Calculated properties

barium orthogermanate in P2_1/c by r²SCAN (remark: without LO-TO splitting) => top optical phonon 763 cm-1
manganese orthosilicate in Pnma by r²SCAN+U (remark: without LO-TO splitting) => top optical phonon 945 cm-1
MgCd4Te5 in R3m by r²SCAN+rVV10 (remark: without LO-TO splitting) => top optical phonon 267 cm-1
YCuSb2 in P4/nmm by r²SCAN (remark: without LO-TO splitting) => top optical phonon 174 cm-1
RuSi in C2/m by r²SCAN (remark: without LO-TO splitting) => top optical phonon 373 cm-1
Cd2Sn2SbP3 in C2 by r²SCAN+rVV10 (remark: without LO-TO splitting) => top optical phonon 333 cm-1
YbAuSb in P6_3mc by r²SCAN (remark: without LO-TO splitting) => top optical phonon 139 cm-1
α-cobalt metavanadate in C2/m by PBEsol+U (remark: without LO-TO splitting) => top optical phonon 898 cm-1
InMo3Se3 in P6_3/m by r²SCAN (remark: without LO-TO splitting) => top optical phonon 295 cm-1
GdMoO4Cl in C2/m by r²SCAN (remark: without LO-TO splitting) => top optical phonon 963 cm-1
Tl2CS3 in C2/c by r²SCAN+rVV10 (remark: without LO-TO splitting) => top optical phonon 916 cm-1
Ba3V2Se3S4 in P6_3 by r²SCAN+rVV10 (remark: without LO-TO splitting) => top optical phonon 488 cm-1
Cu2MnGaTe4 in I-42m by r²SCAN+rVV10 (remark: without LO-TO splitting) => top optical phonon 215 cm-1
Na2MnCr2Se6 in C2/m by r²SCAN (remark: without LO-TO splitting) => top optical phonon 286 cm-1
Sr2LaAgSe4 in P2/m by r²SCAN+rVV10 (remark: has imaginary modes; without LO-TO splitting) => top optical phonon 179 cm-1
MnPO4 in Pnma by r²SCAN+U (remark: without LO-TO splitting) => top optical phonon 1111 cm-1